DFT results

Task: estimate the GGA-PBEsol result for Ti substituting for Sc at the coincidence interface of Al3Sc(111) with N-terminated TiN(111) (1 solute per 0.87 nm², 1:4 surface unit cell match, twist angle 0°, TiN strain -3.4% and -3.4%) (remark: the same calculation in r2SCAN missed its lab check; an idealized interface, with no sites tried inside the TiN; the conductor would break within itself first).
Answer: Rice-Wang change in the work of separation per solute atom (negative if embrittling) (solute on the TiN fracture surface) -2.62 eV

Q: What does RPBE give for interstitial F at the coincidence interface of Pnma NiSi(010) with Ta-terminated WC-type TaN(0001) (1 solute per 1.42 nm², 5:19 surface unit cell match, twist angle 7.4°, TaN strain 3.5% and -3%) (remark: the same calculation in r2SCAN missed its lab check; an idealized interface, with no sites tried inside the TaN; the conductor would break within itself first)?
A: The Rice-Wang change in the work of separation per solute atom (negative if embrittling) (solute on the TaN fracture surface) is -3.16 eV.

Task: estimate the GGA-PBEsol result for boron segregated at the Ru(0001)∥TiN(001) coincidence interface (1 solute per 1.01 nm², 16:11 surface unit cell match, twist angle 4.3°, TiN strain 3.1% and -0.2%) (remark: the same calculation in r2SCAN missed its lab check; an idealized interface, with no sites tried inside the TiN).
Answer: Rice-Wang change in the work of separation per solute atom (negative if embrittling) (solute on the Ru fracture surface) 0.43 eV

Q: What does GGA-PBEsol give for In at the Mo(110)/TiN(111) coincidence interface with Ti-terminated TiN (1 solute per 0.98 nm², 14:13 surface unit cell match, twist angle 0.8°, TiN strain 0.2% and -2.7%) (remark: the same calculation in r2SCAN missed its lab check; an idealized interface, with no sites tried inside the TiN)?
A: The Rice-Wang change in the work of separation per solute atom (negative if embrittling) (solute on the Mo fracture surface) is -1.55 eV.

Task: estimate the r²SCAN result for Mo segregated to the coincidence interface between Rh(111) and N-terminated wurtzite AlN(000-1) (1 solute per 0.75 nm², 4:3 surface unit cell match, twist angle 30°, AlN strain -0.1% and -0.1%) (remark: this method missed its lab check; an idealized interface, with no sites tried inside the AlN).
Answer: Rice-Wang change in the work of separation per solute atom (negative if embrittling) (solute on the Rh fracture surface) -0.11 eV and change in the work of separation per area (solute on the Rh fracture surface) -0.02 J/m²

Task: estimate the GGA-PBEsol result for Ru at the coincidence interface of Cu(111) with W(110) (one solute atom per 1.11 nm², matched at 10:8 surface cells, rotated by 5.3°, W strained by -0.3% and -2.3%) (remark: the same calculation in r2SCAN missed its lab check; an idealized interface, with no sites tried inside the W; the conductor would break within itself first).
Answer: Rice-Wang change in the work of separation per solute atom (negative if embrittling) (solute on the W fracture surface) 0.17 eV

Task: estimate the GGA-PBEsol result for Pd at the Rh(111)/TiN(111) coincidence interface with Ti-terminated TiN (1 solute per 1.00 nm², 16:13 surface unit cell match, twist angle 13.9°, TiN strain -0.4% and -0.4%) (remark: the same calculation in r2SCAN missed its lab check; an idealized interface, with no sites tried inside the TiN; the conductor would break within itself first).
Answer: Rice-Wang change in the work of separation per solute atom (negative if embrittling) (solute on the Rh fracture surface) -0.33 eV

Q: What does RPBE give for interfacial Mg in the Ir(111)/Ta-TaN(0001) coincidence interface (Ta-terminated TaN, WC structure type) (1 solute per 1.02 nm², 16:13 surface unit cell match, twist angle 13.9°, TaN strain 2.7% and 2.7%) (remark: the same calculation in r2SCAN missed its lab check; an idealized interface, with no sites tried inside the TaN; the conductor would break within itself first)?
A: The Rice-Wang change in the work of separation per solute atom (negative if embrittling) (solute on the Ir fracture surface) is -0.63 eV.

Task: estimate the GGA-PBEsol result for Co solute atom at the Σ3 (112) symmetric tilt grain boundary about [1-10] in fcc Rh (1 solute atom per 0.71 nm²) (remark: only its sign in r2SCAN was checked against measurements).
Answer: Rice-Wang change in the work of separation per solute atom (negative if embrittling) (solute left where the cleavage finds it) 0.05 eV

Q: What does GGA-PBEsol give for Cr at the coincidence interface of Cu(111) with Ti-terminated TiN(111) (one solute atom per 0.66 nm², matched at 4:3 surface cells, rotated by 30°, TiN strained by -2.4% and -2.4%) (remark: the same calculation in r2SCAN missed its lab check; an idealized interface, with no sites tried inside the TiN; the conductor would break within itself first)?
A: The Rice-Wang change in the work of separation per solute atom (negative if embrittling) (solute on the Cu fracture surface) is 0.28 eV.

Task: estimate the GGA-PBEsol result for Pt at the Σ5 (210)/[001] symmetric tilt GB in body-centred cubic Mo (1 solute atom per 0.89 nm²) (remark: only its sign in r2SCAN was checked against measurements; the fracture surfaces are metastable).
Answer: Rice-Wang change in the work of separation per solute atom (negative if embrittling) (solute at its most stable site on either fracture surface) -0.65 eV

Task: estimate the RPBE result for Mo on the Al site at the coincidence interface between NiAl(110) and O-terminated α-quartz SiO2(0001) (1 solute per 1.74 nm², 15:8 surface unit cell match, twist angle 30°, SiO2 strain 2.9% and 0.8%) (remark: the same calculation in r2SCAN missed its lab check; an idealized interface, with no sites tried inside the SiO2; the partner has distorted; the conductor would break within itself first; the fracture surfaces are metastable; the bare oxygen-rich face may have a lower form).
Answer: Rice-Wang change in the work of separation per solute atom (negative if embrittling) (solute on the NiAl fracture surface) 0.10 eV

Task: estimate the GGA-PBEsol result for Ta substituting for Ti at the coincidence interface of C54 TiSi2(001) with Si-terminated 3C-SiC(111) (one solute atom per 0.59 nm², matched at 3:7 surface cells, rotated by 10.7°, SiC strained by 1.6% and 1%, with a the shortest axis and c the longest) (remark: the same calculation in r2SCAN missed its lab check; an idealized interface, with no sites tried inside the SiC).
Answer: Rice-Wang change in the work of separation per solute atom (negative if embrittling) (solute on the TiSi2 fracture surface) 0.01 eV

Task: estimate the r²SCAN result for Hf solute at the (11-21)[1-100] symmetrical tilt grain boundary in hcp Ru (1 solute atom per 0.84 nm²) (remark: only its sign was checked against measurements; the host has moments that may be an artifact).
Answer: Rice-Wang change in the work of separation per solute atom (negative if embrittling) (solute at its most stable site on either fracture surface) -0.92 eV and change in the work of separation per area (solute at its most stable site on either fracture surface) -0.18 J/m²

Task: estimate the r²SCAN result for Si at a Hf site in the (110) twin boundary of the monoclinic HfO2 polymorph (in charge state 0, with 1.15 nm² of boundary area per solute atom) (remark: not checked against measurements; the cut leaves faces that lie above the crystal's plain ones).
Answer: Rice-Wang change in the work of separation per solute atom (negative if embrittling) (solute at its most stable site on either fracture surface) -0.95 eV, change in the work of separation per area (solute at its most stable site on either fracture surface) -0.13 J/m² and free-surface segregation energy from a substitutional site in bulk HfO2 (negative if bound) (solute at its most stable site on either fracture surface) -2.16 eV

Q: What does r²SCAN give for Sn at the Ir/β-Si3N4 coincidence phase boundary, (111) plane of Ir against (0001) plane of β-Si3N4 (1 solute per 1.60 nm², 25:3 surface unit cell match, twist angle 30°, Si3N4 strain 3.2% and 3.2%) (remark: this method missed its lab check; an idealized interface, with no sites tried inside the Si3N4; the fracture surfaces are metastable)?
A: The Rice-Wang change in the work of separation per solute atom (negative if embrittling) (solute on the Ir fracture surface) is -0.60 eV and the change in the work of separation per area (solute on the Ir fracture surface) is -0.06 J/m².